Simulation summary

ordered Zr₀.₃₇₅Ti₀.₆₂₅N in R3̄m, carbon incorporated on the nitrogen sublattice (CN) (site 3 of 4), 12.5% C by HSE => near-Fermi-level density of states (DOS, window half-width ≈ 0.4 eV) 0.290 states/eV per atom
Y₈C₄Bi in C2/m by GGA-PBEsol => near-Fermi-level density of states (DOS, window half-width ≈ 0.4 eV) 0.727 states/eV per atom
Ti₄GeN₂ in Cmcm, tin incorporated on the germanium sublattice (SnGe), 1 in 6 by LDA => near-Fermi-level density of states (DOS, window half-width ≈ 0.4 eV) 0.511 states/eV per atom
HfTi₃Mo₂C₄N₂ in C2 by HSE => near-Fermi-level density of states (DOS, window half-width ≈ 0.4 eV) 0.258 states/eV per atom
LaAu₉Zn₃ in P1̄ by r²SCAN => near-Fermi-level density of states (DOS, window half-width ≈ 0.4 eV) 0.324 states/eV per atom
CaIrFeGe₂ in I4̄m2, zinc incorporated on the iron sublattice (ZnFe), 1 in 5 by r²SCAN => near-Fermi-level density of states (DOS, window half-width ≈ 0.4 eV) 0.514 states/eV per atom, spin polarization around the Fermi energy -7.90 %, total spin moment ms of the cell 10.94 μ_B, largest local spin magnetic moment μ_spin 2.805 μ_B
RuNi₄Si₁₀ in R3̄m, germanium incorporated on the silicon sublattice (GeSi) (site 4 of 5), 3.33% Ge by HSE => near-Fermi-level density of states (DOS, window half-width ≈ 0.4 eV) 0.192 states/eV per atom
LaIr₃Pt₂ in P6/mmm, neutral lanthanum-site vacancy (VLa), 36-atom cell by rev-vdW-DF2 => near-Fermi-level density of states (DOS, window half-width ≈ 0.4 eV) 0.950 states/eV per atom
ZrFe₆P₄ in P6̄m2 by LDA => near-Fermi-level density of states (DOS, window half-width ≈ 0.4 eV) 0.756 states/eV per atom
V₂WSi₂ in P4/mbm, arsenic incorporated on the silicon sublattice (As_{Si}), 1 in 12 by r²SCAN => near-Fermi-level density of states (DOS, window half-width ≈ 0.4 eV) 0.721 states/eV per atom
UFe₄Al₈ in C2/m, germanium incorporated on the aluminum sublattice (GeAl) (12-fold site), 1 in 16 by LDA => near-Fermi-level density of states (DOS, window half-width ≈ 0.4 eV) 1.044 states/eV per atom, spin polarization around the Fermi energy 22.10 %, total spin moment ms of the cell 11.84 μ_B, largest local spin magnetic moment μ_spin 1.257 μ_B
CrRh₃ in Pm3̄m by vdW-DF2 => near-Fermi-level density of states (DOS, window half-width ≈ 0.4 eV) 1.350 states/eV per atom, spin polarization around the Fermi energy 27.19 %, largest local spin magnetic moment μ_spin 2.878 μ_B
LaYSb in P4/nmm by HISS => near-Fermi-level density of states (DOS, window half-width ≈ 0.4 eV) 0.615 states/eV per atom
CsCl-type LaIn in Pm3̄m by HISS => near-Fermi-level density of states (DOS, window half-width ≈ 0.4 eV) 0.405 states/eV per atom
NbMo₃As₆ in Cm, neutral arsenic-site vacancy (VAs) (site 4 of 6), 30-atom cell by GGA-PBEsol => near-Fermi-level density of states (DOS, window half-width ≈ 0.4 eV) 0.468 states/eV per atom
Ti3CuAl2 in P2/m, Co substituting for Cu, 1 in 4 by HSE => near-Fermi-level density of states (DOS, window half-width ≈ 0.4 eV) 0.620 states/eV per atom